Simulation summary

| Crystal | Case | Theory | Remark | Segregation energy from the same sort of site in bulk NiAl (negative if bound) (most stable site) [eV] |
|---|---|---|---|---|
| CsCl-type NiAl Σ3 (111)[1-10] symmetric tilt boundary with Ag replacing Al | number of solute atoms per unit GB area = 1.76 nm⁻² | r2SCAN | not checked against measurements | -0.39 |